DFT results

formula, case, functional, remark, nuclear quadrupole coupling constant C_Q of ²H [MHz], quadrupolar asymmetry
non-crystalline InGaZnO4, "H atom (neighbours Zn at 1.59 Å (which has 3 O), Zn at 1.77 Å (3 O); nearest O at 2.84 and 2.90 Å) at an O vacancy holding two H (charge 0; as two H on metals; the missing O was bonded to 1 Ga and 3 Zn; nearest metals Zn at 1.7 Å, Zn at 1.9 Å, Zn at 2.5 Å, Ga at 3.1 Å and In at 3.4 Å)", DFT-r2SCAN, "such values missed their lab check, which had only other elements; a learned potential made the glass", 0.052, 0.64